Relaxed structures from a DFT study of H on Se's site in MgZnSe2 (P-4m2)

They can include metastable forms and reference structures, such as a clean host or a free molecule. Learned potentials proposed many of the starting structures, and made any amorphous part.

A periodic cell (HMg12Se23Zn12, charge +1), relaxed in r2SCAN+rVV10:
48
Lattice="-4.0806 -8.1612 -5.8158 4.0806 -8.1612 5.8158 -8.1612 4.0806 5.8158" pbc="T T T"
Zn -6.65 -6.123 -2.601
Se -2.042 -12.247 -1.548
Se -6.116 -8.17 -1.526
Se -2.023 -8.185 -1.492
Se -6.121 -4.072 -1.524
Se -2.025 -4.052 -1.48
Mg -0.014 -16.043 -0.007
Mg -0.022 -12.524 0.003
Mg -4.083 -8.121 0.03
Mg -8.174 -4.086 0.028
Mg -4.088 -4.128 0.038
Mg 0.03 -8.272 0.072
Mg 0.039 -3.969 0.068
H -0.061 -14.286 0.729
Se 0.007 -10.398 1.515
Se -4.086 -10.195 1.5
Se -8.134 -6.128 1.528
Se -0.008 -6.12 1.477
Se -8.08 -2.016 1.51
Se -4.062 -2.049 1.511
Se 0.032 -1.844 1.51
Se -4.095 -6.128 1.574
Zn -6.104 -10.204 2.905
Zn -2.045 -10.198 2.85
Zn -10.171 -6.131 2.88
Zn -2.015 -6.124 2.895
Zn 2.01 -6.124 2.883
Zn -6.046 -2.04 2.946
Zn -2.01 -2.045 2.855
Zn -6.133 -6.141 2.961
Zn -9.656 -2.035 3.279
Se -2.03 -4.065 4.248
Se -6.117 -12.224 4.309
Se -6.134 -8.196 4.316
Se -2.033 -8.182 4.252
Se 2.034 -8.157 4.275
Se -6.129 -4.085 4.311
Se -6.11 0.017 4.306
Mg -0.007 -8.192 5.783
Mg -4.069 -8.13 5.783
Mg -4.059 -4.067 5.798
Mg -0.003 -4.046 5.773
Mg -4.082 -0.033 5.856
Se -4.098 -6.112 7.323
Se -0.089 -6.115 7.288
Se -4.077 -2.063 7.36
Zn -6.117 -6.11 8.701
Zn -2.116 -6.105 8.747

A periodic cell (HMg12Se23Zn12, charge -1), relaxed in r2SCAN+rVV10:
48
Lattice="-4.0806 -8.1612 -5.8158 4.0806 -8.1612 5.8158 -8.1612 4.0806 5.8158" pbc="T T T"
Zn -2.09 -10.135 -2.904
Zn -5.346 -6.092 -2.781
Zn -2.86 -6.097 -2.77
Se -2.074 -12.225 -1.579
Se -2.054 -8.157 -1.476
Se -6.104 -8.145 -1.455
Se -2.039 -4.059 -1.473
Se -6.102 -4.053 -1.428
Mg -0.014 -8.251 0.031
Mg -8.163 -8.153 0.023
Mg 0 -3.98 0.029
H 0.01 -14.312 0.136
Mg -4.037 -12.308 0.054
Mg -4.071 -8.21 0.059
Mg -8.165 -3.996 0.073
Mg -4.06 -3.985 0.069
Se 0.045 -10.404 1.465
Se -8.181 -6.099 1.54
Se -4.07 -6.104 1.531
Se -0.01 -6.117 1.478
Se -0.042 -1.842 1.485
Se -4.01 -10.245 1.568
Se -8.465 -2.02 1.645
Se -4.164 -1.986 1.628
Zn -6.064 -10.216 2.928
Zn -1.944 -10.241 2.949
Zn -6.124 -6.107 2.913
Zn -2.026 -6.122 2.924
Zn 2.023 -6.129 2.889
Zn -6.329 -2.026 2.904
Zn -2.056 -1.98 2.949
Se 2.001 -8.204 4.216
Se -6.059 -12.281 4.268
Se -6.071 -8.154 4.285
Se -1.988 -8.166 4.314
Se -6.136 -4.073 4.314
Se -1.995 -4.069 4.301
Se -6.125 0.018 4.304
Mg -8.169 -12.029 5.683
Mg -8.169 -8.427 5.719
Mg -4.058 -4.087 5.811
Mg -4.049 -8.234 5.858
Mg 0.053 -8.124 5.876
Se -3.95 -6.138 7.333
Se 0.35 -6.129 7.429
Se -4.054 -2.048 7.358
Zn -6.055 -6.193 8.682
Zn -1.809 -6.144 8.669

A periodic cell (HMg12Se23Zn12, charge -3), relaxed in r2SCAN+rVV10 with forces of up to 0.15 eV/Å left:
48
Lattice="-4.0806 -8.1612 -5.8158 4.0806 -8.1612 5.8158 -8.1612 4.0806 5.8158" pbc="T T T"
Zn -5.396 -6.105 -3.369
Zn -2.821 -6.122 -3.099
Zn -2.062 -10.185 -2.864
Se -6.11 -8.114 -1.565
Se -6.143 -4.134 -1.564
Se -2.023 -12.236 -1.518
Se -2.005 -8.176 -1.496
Se -2.028 -4.07 -1.508
Mg -4.102 -4.056 -0.06
Mg -0.002 -8.289 0.02
Mg -4.079 -8.194 -0.049
Mg -8.118 -8.143 -0.027
Mg -8.164 -4.022 -0.015
Mg -0.027 -3.957 0.018
Mg -0.078 -12.803 0.247
Mg -0.062 -15.734 0.268
Se -0.014 -10.408 1.491
Se -4.11 -10.207 1.544
Se -8.159 -6.108 1.523
Se -4.094 -6.125 1.502
Se -0.006 -6.125 1.478
Se -4.055 -2.042 1.53
Se 0.013 -1.83 1.483
Se -8.162 -2.049 1.578
Zn -2.03 -10.26 2.93
Zn -6.127 -6.149 2.939
Zn -2.044 -6.126 2.88
Zn 2.005 -6.117 2.946
Zn -6.137 -2.022 2.868
Zn -1.993 -1.983 2.921
Zn -6.136 -10.221 2.992
Zn 1.985 -10.199 2.972
Se -6.196 -8.157 4.345
Se -2.049 -8.163 4.278
Se 2.05 -8.146 4.32
Se -6.098 -4.08 4.311
Se -2.009 -4.078 4.273
Se -6.13 0.005 4.326
Se -6.223 -12.252 4.365
Mg -4.109 -8.222 5.842
Mg -4.05 -4.084 5.825
Mg -0.003 -8.1 5.854
Mg 0.03 -4.14 5.859
H -7.045 -10.182 6.6
Se -4.139 -6.124 7.334
Se -4.088 -2.031 7.343
Se -0.05 -6.119 7.408
Zn -2.076 -6.092 8.724

A periodic cell (HMg12Se23Zn12, charge -2, atomic moments summing to 0.5 μB), relaxed in r2SCAN+rVV10 with forces of up to 0.20 eV/Å left:
48
Lattice="-4.0806 -8.1612 -5.8158 4.0806 -8.1612 5.8158 -8.1612 4.0806 5.8158" pbc="T T T"
Zn -5.412 -5.974 -3.243
Zn -2.655 -6.15 -3.139
Zn -2.053 -10.17 -2.853
Se -6.049 -8.03 -1.57
Se -2.039 -12.207 -1.478
Se -2.048 -8.13 -1.495
Se -6.06 -4.098 -1.506
Se -2.04 -4.133 -1.513
Mg -4.077 -8.188 0.03
Mg -0.024 -8.238 0.041
Mg -8.085 -8.14 -0.021
Mg -8.103 -4.067 0.015
Mg -4.052 -4.027 0.035
Mg -0.01 -4.011 0.018
Mg -4.072 -12.259 0.057
Mg -0.085 -12.748 0.264
Se 0.008 -10.378 1.495
Se 0.016 -6.116 1.538
Se 0.008 -1.873 1.495
Se -4.091 -10.201 1.596
Se -8.153 -6.124 1.557
Se -4.085 -6.109 1.556
Se -8.247 -2.056 1.571
Se -4.083 -2.011 1.59
Zn -1.995 -10.235 2.938
Zn -2.034 -6.096 2.926
Zn -6.201 -2.041 2.907
Zn -2.002 -1.94 2.95
Zn 2.014 -10.248 2.951
Zn -6.122 -6.154 2.976
Zn 2.056 -6.106 2.997
Zn -6.124 -10.2 3.056
Se -6.07 -12.319 4.313
Se -2.033 -8.153 4.3
Se 2.036 -8.201 4.313
Se -6.124 -4.081 4.335
Se -2.03 -4.034 4.305
Se -6.105 -0.006 4.324
Se -6.164 -8.138 4.398
H -8.08 -10.249 5.363
Mg -8.119 -11.907 5.871
Mg -4.082 -8.196 5.852
Mg 0.004 -8.125 5.854
Mg -4.07 -4.065 5.86
Se -4.079 -6.124 7.364
Se 0.093 -6.121 7.381
Se -4.055 -2.013 7.385
Zn -1.964 -6.149 8.68

A periodic cell (HMg12Se23Zn12, atomic moments summing to 0.4 μB), relaxed in r2SCAN+rVV10:
48
Lattice="-4.0806 -8.1612 -5.8158 4.0806 -8.1612 5.8158 -8.1612 4.0806 5.8158" pbc="T T T"
Mg -4.068 -7.86 -5.505
H -3.171 -6.265 -4.332
Zn -6.24 -6.108 -3.133
Zn -2.017 -10.249 -2.877
Se -2.043 -8.155 -1.569
Se -6.111 -8.103 -1.636
Se -6.119 -4.151 -1.619
Se -2.061 -4.194 -1.594
Se -2.022 -12.28 -1.456
Mg -8.124 -8.173 -0.022
Mg -4.1 -8.157 -0.043
Mg -0.014 -8.217 0.004
Mg -4.098 -4.15 -0.036
Mg -8.129 -4.126 -0.028
Mg -0.025 -4.077 -0.015
Mg -0.084 -12.505 0.252
Se -4.131 -10.19 1.522
Se -8.147 -6.155 1.536
Se -4.127 -6.161 1.547
Se -0.003 -6.141 1.526
Se -8.032 -2.076 1.486
Se -4.052 -2.081 1.479
Se 0.031 -1.983 1.521
Se -0.012 -10.287 1.558
Zn -10.156 -2.121 2.705
Zn -2.08 -10.208 2.896
Zn -2.057 -6.124 2.892
Zn 2.033 -6.148 2.941
Zn -6.05 -2.069 2.922
Zn -2.024 -2.041 2.875
Zn -6.145 -10.215 2.962
Zn 2.018 -10.207 2.991
Zn -6.155 -6.19 2.981
Se -2.065 -8.168 4.27
Se -6.119 -4.11 4.311
Se -2.065 -4.07 4.264
Se -6.117 -0.021 4.306
Se -6.197 -12.209 4.41
Se -6.224 -8.224 4.423
Se 2.105 -8.145 4.399
Mg -4.089 -8.167 5.829
Mg -0.027 -8.164 5.807
Mg -4.08 -4.087 5.838
Mg -0.042 -4.071 5.805
Se -0.205 -6.111 7.319
Se -4.145 -6.124 7.371
Se -4.083 -2.041 7.354
Zn -2.169 -6.09 8.821

A periodic cell (HMg12Se23Zn12, atomic moments summing to 0.3 μB), relaxed in r2SCAN+rVV10 with forces of up to 0.11 eV/Å left:
48
Lattice="-4.0806 -8.1612 -5.8158 4.0806 -8.1612 5.8158 -8.1612 4.0806 5.8158" pbc="T T T"
H -3.171 -6.216 -4.26
Zn -6.461 -6.131 -2.865
Se -6.102 -8.153 -1.59
Se -2.023 -8.147 -1.57
Se -2.037 -4.171 -1.579
Se -6.103 -4.12 -1.587
Se -2.005 -12.259 -1.512
Mg -8.131 -8.189 0.013
Mg -4.056 -8.153 -0.033
Mg -4.06 -4.151 -0.022
Mg -8.128 -4.102 -0.001
Mg 0.003 -15.942 0.229
Mg -0.053 -12.602 0.181
Se 0.002 -10.35 1.503
Se -4.107 -10.203 1.5
Se -4.104 -6.159 1.548
Se -8.132 -6.146 1.53
Se 0.019 -6.14 1.494
Se -8.017 -2.058 1.496
Se -4.042 -2.079 1.484
Se 0.038 -1.92 1.476
Zn -10.151 -2.092 2.724
Zn -2.049 -10.211 2.844
Zn -1.996 -2.058 2.837
Zn -6.118 -10.221 2.942
Zn -10.187 -6.14 2.912
Zn -2.017 -6.136 2.87
Zn 2.036 -6.149 2.931
Zn -6.042 -2.061 2.928
Zn 2.015 -10.219 2.955
Zn -6.138 -6.181 2.976
Se -2.03 -8.185 4.245
Se -2.03 -4.081 4.243
Se 2.101 -8.169 4.342
Se -6.1 -4.106 4.307
Se -6.096 -0.01 4.305
Se -6.165 -12.217 4.386
Se -6.179 -8.226 4.386
Mg -4.055 -8.176 5.805
Mg 0.007 -8.189 5.782
Mg -8.159 -4.16 5.815
Mg -4.05 -4.094 5.817
Mg 0.005 -4.071 5.773
Mg -8.166 0.033 5.802
Se -4.127 -6.133 7.343
Se -0.178 -6.121 7.296
Se -4.067 -2.064 7.352
Zn -2.165 -6.096 8.798

A periodic cell (HMg12Se23Zn12, charge -1), relaxed in r2SCAN+rVV10 with forces of up to 0.16 eV/Å left:
48
Lattice="-4.0806 -8.1612 -5.8158 4.0806 -8.1612 5.8158 -8.1612 4.0806 5.8158" pbc="T T T"
Mg -4.237 -7.764 -5.427
Se -6.114 -8.082 -1.708
Se -6.135 -4.24 -1.725
Se -2.037 -8.131 -1.605
Se -2.045 -4.171 -1.59
Se -2.017 -12.263 -1.452
Mg -8.085 -8.174 -0.07
Mg -4.133 -8.175 -0.104
Mg -4.156 -4.155 -0.107
Mg -8.119 -4.143 -0.107
Mg -0.026 -8.246 -0.014
Mg -0.02 -4.065 -0.012
Mg -0.12 -12.71 0.403
Se -7.925 -2.103 1.444
Se -4.018 -2.101 1.443
Se -0.039 -10.338 1.51
Se -4.155 -10.194 1.501
Se -8.145 -6.156 1.508
Se -4.153 -6.169 1.507
Se -0.013 -6.152 1.501
Se 0.037 -1.969 1.503
Zn -1.848 -14.334 2.151
Zn -10.041 -2.06 2.683
Zn -2.09 -10.267 2.896
Zn -10.175 -6.171 2.92
Zn -2.082 -6.147 2.85
Zn -5.987 -2.075 2.908
Zn -2.005 -2.036 2.888
Zn -6.159 -10.216 2.974
Zn 1.968 -10.197 2.958
Zn -6.168 -6.218 2.979
Zn 2.014 -6.124 2.95
Se -2.103 -8.189 4.234
Se -2.08 -4.098 4.24
Se -6.113 -4.123 4.306
Se -6.116 -0.029 4.302
Se -6.272 -8.232 4.444
Se 2.034 -8.158 4.355
Se -6.278 -12.195 4.451
Mg -4.114 -8.183 5.815
Mg -0.083 -8.148 5.802
Mg -4.079 -4.1 5.843
Mg -0.058 -4.105 5.799
H -6.983 -10.163 7.239
Se -0.235 -6.118 7.327
Se -4.097 -2.035 7.34
Se -4.165 -6.139 7.37
Zn -2.173 -6.069 8.825

A periodic cell (HMg12Se23Zn12, charge -1), relaxed in r2SCAN+rVV10 with forces of up to 0.11 eV/Å left:
48
Lattice="-4.0806 -8.1612 -5.8158 4.0806 -8.1612 5.8158 -8.1612 4.0806 5.8158" pbc="T T T"
Mg -3.987 -7.735 -5.376
Zn -6.28 -6.177 -3.186
Se -2.009 -8.078 -1.657
Se -6.099 -4.191 -1.688
Se -6.115 -8.125 -1.637
Se -2.014 -4.177 -1.647
Se -1.874 -12.297 -1.365
Mg -4.034 -8.148 -0.118
Mg -8.096 -4.119 -0.071
Mg -4.046 -4.13 -0.126
Mg -8.118 -8.168 -0.024
Mg -0.031 -4.044 -0.034
Mg 0.175 -12.649 0.406
H -1.211 -14.402 1.331
Se -7.975 -2.079 1.438
Se -4.016 -2.088 1.449
Se 0.03 -10.276 1.521
Se -4.102 -10.18 1.471
Se -8.121 -6.144 1.521
Se -4.067 -6.138 1.482
Se 0.07 -6.124 1.513
Se 0.09 -1.965 1.534
Zn -10.421 -2.031 2.187
Zn -2.045 -10.234 2.841
Zn -2.001 -6.126 2.845
Zn -1.985 -2.047 2.846
Zn -6.092 -6.17 2.921
Zn -6.03 -2.063 2.889
Zn -6.095 -10.213 2.955
Zn 2.022 -10.172 3.025
Zn -10.125 -6.166 3.012
Zn 2.089 -6.127 2.983
Se -2.012 -8.178 4.216
Se -2.013 -4.08 4.244
Se -6.075 -4.102 4.287
Se -6.107 -0.019 4.297
Se -6.188 -12.216 4.394
Se -6.132 -8.186 4.354
Se 2.175 -8.122 4.441
Mg -4.026 -8.175 5.797
Mg 0.006 -8.159 5.786
Mg -8.176 -4.118 5.765
Mg -4.038 -4.087 5.822
Mg 0.027 -4.09 5.785
Se -4.16 -6.122 7.345
Se -0.275 -6.12 7.3
Se -4.047 -2.04 7.345
Zn -2.202 -6.087 8.809

A periodic cell (HMg12Se23Zn12, charge -1), relaxed in r2SCAN+rVV10 with forces of up to 0.18 eV/Å left:
48
Lattice="-4.0806 -8.1612 -5.8158 4.0806 -8.1612 5.8158 -8.1612 4.0806 5.8158" pbc="T T T"
Mg -4.165 -7.714 -5.369
Se -6.1 -8.05 -1.698
Se -6.139 -4.21 -1.685
Se -2.053 -4.202 -1.581
Se -2.058 -12.254 -1.459
Se -2.022 -8.161 -1.539
Mg -8.077 -8.159 -0.058
Mg -4.137 -8.166 -0.073
Mg -4.152 -4.15 -0.08
Mg -8.123 -4.131 -0.077
Mg -0.007 -8.235 0.032
Mg -0.026 -4.057 0.003
Mg -0.208 -12.645 0.385
Se -4.163 -10.182 1.529
Se -4.158 -6.162 1.539
Se -8.148 -6.148 1.529
Se -0.019 -6.137 1.533
H -11.059 -2.229 1.477
Se -7.928 -2.094 1.471
Se -4.012 -2.09 1.462
Se 0.038 -1.947 1.51
Se -0.034 -10.314 1.556
Zn -1.842 -14.24 2.178
Zn -10.034 -2.138 2.724
Zn -2.097 -10.246 2.922
Zn -10.183 -6.159 2.933
Zn -2.088 -6.132 2.886
Zn -5.984 -2.069 2.921
Zn -1.996 -2.009 2.905
Zn -6.168 -10.214 2.998
Zn 1.973 -10.199 3.009
Zn -6.176 -6.217 3.007
Zn 2.014 -6.139 2.973
Se -2.11 -8.173 4.27
Se -6.112 -4.115 4.327
Se -2.088 -4.071 4.259
Se -6.114 -0.025 4.322
Se 2.064 -8.15 4.407
Se -6.266 -12.196 4.462
Se -6.291 -8.235 4.482
Mg -4.127 -8.172 5.849
Mg -0.072 -8.134 5.825
Mg -0.076 -4.09 5.824
Mg -4.081 -4.088 5.867
Se -4.172 -6.126 7.398
Se -0.23 -6.105 7.35
Se -4.1 -2.02 7.358
Zn -2.172 -6.067 8.842

A periodic cell (HMg12Se23Zn12, charge -2, atomic moments summing to 0.4 μB), relaxed in r2SCAN+rVV10 with forces of up to 0.16 eV/Å left:
48
Lattice="-4.0806 -8.1612 -5.8158 4.0806 -8.1612 5.8158 -8.1612 4.0806 5.8158" pbc="T T T"
Zn -5.83 -6.109 -3.544
Zn -2.066 -10.224 -2.885
Se -6.127 -8.091 -1.624
Se -6.155 -4.175 -1.629
Se -2.052 -4.175 -1.557
Se -2.054 -12.24 -1.477
Se -2.027 -8.158 -1.525
Mg -4.134 -8.179 -0.056
Mg -8.145 -4.112 -0.051
Mg -4.148 -4.121 -0.071
Mg -0.013 -8.266 0.04
Mg -8.102 -8.166 -0.02
Mg -0.035 -4.022 0.022
Mg -0.159 -12.808 0.33
Mg -0.1 -15.76 0.355
H -11.069 -2.132 1.421
Se -0.052 -10.395 1.499
Se -4.163 -10.196 1.54
Se -8.16 -6.138 1.546
Se -4.131 -6.148 1.522
Se -0.005 -6.138 1.52
Se -7.967 -2.08 1.504
Se -4.026 -2.078 1.494
Se 0.012 -1.877 1.474
Zn -10.132 -2.112 2.74
Zn -2.083 -10.257 2.914
Zn -2.067 -6.132 2.878
Zn -6.013 -2.061 2.939
Zn -1.989 -2.001 2.913
Zn -6.17 -10.228 3.021
Zn 1.943 -10.219 2.971
Zn -6.149 -6.209 2.993
Zn 2.021 -6.142 2.996
Se -2.091 -8.176 4.259
Se -6.115 -4.112 4.332
Se -2.072 -4.077 4.261
Se -6.126 -0.02 4.337
Se -6.251 -12.234 4.436
Se -6.256 -8.211 4.438
Se 2.037 -8.186 4.364
Mg -4.118 -8.18 5.834
Mg -0.056 -8.136 5.825
Mg -0.048 -4.104 5.828
Mg -4.074 -4.094 5.863
Se -0.195 -6.116 7.35
Se -4.166 -6.136 7.386
Se -4.1 -2.037 7.369
Zn -2.139 -6.081 8.815

A periodic cell (HMg12Se23Zn12, charge -2, atomic moments summing to 0.5 μB), relaxed in r2SCAN+rVV10 with forces of up to 0.27 eV/Å left:
48
Lattice="-4.0806 -8.1612 -5.8158 4.0806 -8.1612 5.8158 -8.1612 4.0806 5.8158" pbc="T T T"
Zn -5.489 -6.074 -3.231
Zn -2.595 -6.139 -3.238
Zn -2.082 -10.149 -2.847
Se -2.051 -12.183 -1.47
Se -6.068 -8.063 -1.539
Se -2.063 -8.093 -1.512
Se -2.043 -4.157 -1.542
Se -6.055 -4.13 -1.523
Mg -4.076 -8.184 0.042
Mg -0.04 -8.223 0.038
Mg -8.097 -8.145 0.023
Mg -8.083 -4.077 0.023
Mg -4.046 -4.046 0.02
Mg -0.023 -4.005 0.014
Mg -4.079 -12.254 0.062
Mg 0.027 -15.895 0.154
Mg -0.047 -12.745 0.249
Se 0.009 -10.377 1.484
Se 0.022 -6.106 1.545
Se -0.005 -1.867 1.494
Se -4.09 -10.202 1.605
Se -8.153 -6.119 1.585
Se -4.09 -6.109 1.569
Se -8.186 -2.058 1.571
Se -4.07 -2.027 1.581
Zn -1.987 -10.257 2.936
Zn 2.017 -10.251 2.949
Zn -2.028 -6.103 2.927
Zn -6.162 -2.04 2.928
Zn -6.125 -6.146 3
Zn 2.057 -6.111 3.037
Zn -2.003 -1.96 2.95
Zn -6.123 -10.206 3.071
Se -2.013 -8.168 4.294
Se 2.046 -8.219 4.325
Se -2.035 -4.046 4.314
Se -6.099 -0.002 4.344
Se -6.086 -12.292 4.372
Se -6.135 -8.143 4.413
Se -6.119 -4.076 4.361
H -8.187 -10.217 5.292
Mg -4.047 -8.191 5.862
Mg 0.019 -8.133 5.854
Mg -4.064 -4.065 5.885
Se -4.06 -6.125 7.385
Se 0.078 -6.122 7.391
Se -4.057 -2.017 7.413
Zn -1.963 -6.12 8.734

A periodic cell (HMg12Se23Zn12, charge -2, atomic moments summing to 0.4 μB), relaxed in r2SCAN+rVV10 with forces of up to 0.14 eV/Å left:
48
Lattice="-4.0806 -8.1612 -5.8158 4.0806 -8.1612 5.8158 -8.1612 4.0806 5.8158" pbc="T T T"
Zn -5.511 -6.114 -3.214
Zn -2.868 -6.125 -3.155
Zn -2.063 -10.209 -2.879
Se -2.092 -8.12 -1.59
Se -2.101 -4.128 -1.602
Se -1.995 -12.251 -1.477
Se -6.138 -8.127 -1.542
Se -6.151 -4.116 -1.548
Mg -4.059 -12.284 0.041
Mg -8.155 -8.151 -0.011
Mg -4.107 -8.193 -0.03
Mg -0.057 -8.23 -0.041
Mg -4.116 -4.055 -0.04
Mg -8.161 -4.023 0.01
Mg -0.069 -4.009 -0.045
Mg -0.002 -12.732 0.25
Mg 0.001 -15.828 0.253
Se -0.005 -10.351 1.47
Se -8.166 -6.114 1.534
Se -4.099 -6.124 1.511
Se -0.009 -6.119 1.483
Se -4.052 -2.039 1.534
Se 0.001 -1.889 1.469
Se -4.095 -10.204 1.552
Se -8.186 -2.043 1.583
Zn -2.015 -10.245 2.929
Zn 2.01 -10.187 2.945
Zn -6.133 -6.146 2.942
Zn -2.048 -6.119 2.889
Zn 2.018 -6.121 2.947
Zn -6.147 -2.03 2.858
Zn -1.998 -1.993 2.929
Zn -6.126 -10.208 2.986
Se -2.029 -8.158 4.283
Se 2.083 -8.145 4.347
Se -6.119 -4.077 4.304
Se -2.017 -4.076 4.286
Se -6.139 0.004 4.305
Se -6.188 -12.243 4.358
Se -6.169 -8.157 4.355
Mg -4.079 -8.214 5.849
Mg -4.07 -4.081 5.827
Mg 0.01 -8.11 5.854
H -7.007 -10.201 6.633
Se -4.084 -6.12 7.352
Se 0.052 -6.114 7.411
Se -4.086 -2.033 7.356
Zn -2.009 -6.088 8.734

A periodic cell (HMg12Se23Zn12, atomic moments summing to 0.4 μB), relaxed in r2SCAN+rVV10:
48
Lattice="-4.0806 -8.1612 -5.8158 4.0806 -8.1612 5.8158 -8.1612 4.0806 5.8158" pbc="T T T"
Zn -5.998 -6.089 -3.003
Se -2.066 -12.248 -1.524
Se -2.049 -8.198 -1.469
Se -6.145 -8.134 -1.512
Se -6.154 -4.067 -1.492
Se -2.054 -4.042 -1.469
Mg -0.032 -16.04 0.009
Mg -0.044 -12.555 0.035
Mg -4.14 -8.155 0.027
Mg -8.191 -4.106 0.001
Mg -4.141 -4.085 0.036
Mg 0.013 -8.273 0.073
Mg 0.009 -3.972 0.076
H 0.177 -14.306 0.491
Se -0.012 -10.396 1.515
Se -4.087 -10.208 1.527
Se -8.159 -6.128 1.543
Se -0.015 -6.123 1.492
Se -8.142 -2.037 1.529
Se -4.074 -2.03 1.54
Se 0.002 -1.851 1.522
Se -4.099 -6.123 1.551
Zn -6.116 -10.213 2.925
Zn -2.049 -10.228 2.918
Zn -10.198 -6.136 2.891
Zn -6.129 -6.143 2.946
Zn -2.038 -6.118 2.904
Zn 2.012 -6.125 2.908
Zn -6.082 -2.034 2.944
Zn -2.03 -1.993 2.932
Zn -9.763 -2.04 3.276
Se -6.149 -12.247 4.305
Se -6.155 -8.18 4.316
Se -2.051 -8.168 4.27
Se 2.007 -8.164 4.292
Se -6.139 -4.087 4.312
Se -2.046 -4.065 4.264
Se -6.145 0.009 4.317
Mg -4.095 -8.141 5.798
Mg -0.033 -8.143 5.829
Mg -4.074 -4.07 5.816
Mg -0.029 -4.096 5.824
Mg -4.085 -0.013 5.829
Se -4.094 -6.118 7.34
Se -0.029 -6.118 7.356
Se -4.092 -2.048 7.362
Zn -6.131 -6.106 8.693
Zn -2.05 -6.116 8.73

A periodic cell (HMg24Se47Zn24, charge +1), relaxed in r2SCAN+rVV10:
96
Lattice="0 8.1612 11.6317 8.1612 -12.2419 0 8.1612 12.2419 0" pbc="T T T"
Mg 8.154 -11.947 0.041
Mg 8.155 -8.454 0.031
Mg 8.165 -4.197 0.033
Mg 4.09 -4.076 0.006
Mg 12.238 -4.08 0.006
Mg 8.162 -0.041 0.026
Mg 8.16 4.119 0.014
Mg 8.164 8.276 0.034
H 8.148 -10.202 0.786
Se 8.166 -6.314 1.511
Se 8.164 -2.108 1.526
Se 4.094 -2.04 1.54
Se 12.236 -2.042 1.536
Se 4.143 2.044 1.489
Se 8.165 2.043 1.509
Se 12.183 2.04 1.488
Se 4.092 6.122 1.539
Se 12.242 6.121 1.53
Se 8.164 6.181 1.521
Se 8.166 10.393 1.514
Zn 6.126 -6.108 2.875
Zn 10.203 -6.108 2.878
Zn 6.137 -2.055 2.922
Zn 10.193 -2.055 2.917
Zn 6.18 2.041 2.932
Zn 10.15 2.041 2.935
Zn 6.139 6.134 2.92
Zn 10.196 6.132 2.908
Zn 6.125 10.192 2.875
Zn 10.206 10.195 2.88
Zn 13.774 2.048 3.239
Zn 2.538 2.052 3.231
Se 6.128 -4.104 4.289
Se 10.197 -4.102 4.288
Se 2.034 -0.003 4.315
Se 6.122 -0.007 4.297
Se 10.211 -0.007 4.296
Se 14.291 -0.008 4.314
Se 2.04 4.099 4.327
Se 6.119 4.087 4.3
Se 10.213 4.09 4.299
Se 14.287 4.101 4.322
Se 6.131 8.182 4.288
Se 10.197 8.178 4.284
Mg 8.162 -4.083 5.82
Mg 8.167 -0.009 5.825
Mg 8.166 4.077 5.826
Mg 4.084 8.154 5.809
Mg 8.165 8.165 5.824
Mg 12.24 8.15 5.807
Mg 4.104 -0.019 5.86
Mg 12.225 -0.022 5.861
Mg 4.109 4.11 5.88
Mg 12.222 4.104 5.874
Mg 8.161 12.275 5.873
Mg 8.16 16.302 5.875
Se 8.167 -2.049 7.343
Se 8.165 2.033 7.348
Se 8.165 6.121 7.344
Se 8.162 10.206 7.347
Se 12.234 10.176 7.349
Se 8.165 -6.116 7.352
Se 4.092 2.038 7.366
Se 12.235 2.036 7.362
Se 12.246 6.143 7.375
Se 4.083 6.151 7.382
Se 4.09 10.176 7.355
Se 8.164 14.289 7.396
Zn 6.113 -2.046 8.712
Zn 10.213 -2.048 8.726
Zn 10.184 2.03 8.749
Zn 6.141 6.118 8.744
Zn 10.19 6.113 8.742
Zn 14.299 6.132 8.748
Zn 6.129 10.195 8.74
Zn 10.196 10.195 8.737
Zn 6.146 2.033 8.752
Zn 2.028 6.135 8.752
Zn 6.106 14.292 8.761
Zn 10.22 14.291 8.764
Se 6.138 -0.026 10.12
Se 10.181 -0.025 10.127
Se 2.039 4.098 10.133
Se 6.137 4.071 10.127
Se 10.193 4.069 10.124
Se 14.289 4.098 10.131
Se 2.019 8.181 10.138
Se 6.133 8.158 10.122
Se 10.189 8.157 10.118
Se 14.3 8.185 10.125
Se 6.124 12.239 10.117
Se 10.197 12.236 10.117
Mg 4.081 8.129 11.617
Mg 12.24 8.127 11.61
Mg 4.074 12.277 11.615
Mg 12.246 12.273 11.611
